Calculations on HgPb2I2Cl2 (Cm) with SOGGA11 yield a mean electronic relative permittivity of 4.760 and a long-wavelength refractive index (mean over directions) of 2.182.

Calculations on Ti2N2O (I4/mmm) with r²SCAN (remark: doubtful: two programs disagree under PBEsol) yield a mean lattice thermal conductivity at 300 K of 24.02 W/(m K), a lattice thermal conductivity across the c axis at 300 K of 24.67 W/(m K) and a mean lattice thermal conductivity at 300 K with a single isotope of each element of 24.18 W/(m K).